Simulation summary

Calculations on Y2GeO5 [Cmc21] (biaxially strained by +2% in the (001) plane, cell otherwise fixed) with SevenNet-l3i5 (machine-learned potential) yield an energy relative to the unstrained cell of 7.545 meV/atom and a mean in-plane stress, positive in tension of 4.084 GPa.

Calculations on NbRh2Hg [I4/mmm] (biaxially strained by +2% in the (001) plane, cell otherwise fixed) with SevenNet-l3i5 (machine-learned potential) (remark: doubtful: it relaxed to a cell whose proportions differ from the given one's by over 8%; without LO-TO splitting) yield a top optical phonon of 146 cm⁻¹.

With DFT (r2SCAN), we obtain for PbCd2SeTe2 [Cm] a mean electron mass of 0.36 electron masses.

With vdW-DF-cx, we obtain for MoW5 [C2/m] (remark: doubtful: it includes the strain energy of another functional's geometry) an energy of formation of 0.00 eV per atom.

With DFT (PBEsol), we obtain for Al2SiS [I-42d] a volume of 21.6 Å³ per atom.

With rSCAN, we obtain for CuAg3 [P-6m2] (remark: doubtful) a mean Fermi velocity of 12.83 10⁵ m/s.

Calculations on MgAs2 [I4122] with PET-OMAD-S (machine-learned potential) yield a shear modulus (Hill average) of 14.56 GPa, a Young's modulus (Hill average) of 38.67 GPa, an elastic constant C11 of 41.77 GPa, an elastic constant C12 of 33.40 GPa, an elastic constant C13 of 30.81 GPa and an elastic constant C33 of 71.85 GPa.

With DFT (PBEsol), we obtain for Al2GeSi [Cm] a mean distance from the Al site to its 8 nearest neighbours of 2.752 Å.

Calculations on HfZr2Co6Sn3 [Immm] with PET-OMat-S (machine-learned potential) yield a lowest optical phonon at the zone centre (negative if imaginary) of 105.0 cm⁻¹.

Calculations on W2MoNi [P4/mmm] with WC yield a density of states within about 0.2 eV of the Fermi level of 0.818 states/eV per atom and a mean Fermi velocity of 5.251 10⁵ m/s.

With HSE12s, we obtain for L12 Ni3Si ([110]–[001] shear strain: +4.5%) a density of states within about 0.2 eV of the Fermi level of 0.375 states/eV per atom, a mean Fermi velocity of 2.020 10⁵ m/s, an energy relative to the unstrained cell of 8.510 meV/atom and a shear stress of 5.828 GPa.

Calculations on CuCdGaS3 [Cm] with SCAN yield a calculated band gap of 0.50 eV.

With DFT (r2SCAN), we obtain for KRhSe2 [R3m] an energy of formation of -0.87 eV per atom.

With hybrid DFT (HSE06), we obtain for Mg2ZnCu3 [R-3m] (remark: without LO-TO splitting) a top optical phonon of 285 cm⁻¹.

Calculations on BaLaS2F [P4/nmm] (+1% (100) biaxial strain) with PBEsol+D3(BJ) yield an energy relative to the unstrained cell of 1.476 meV/atom and a mean in-plane stress, positive in tension of 0.939 GPa.

Calculations on ScCo2In [Cmmm] with rev-vdW-DF2 yield a density of states within about 0.4 eV of the Fermi level of 0.521 states/eV per atom.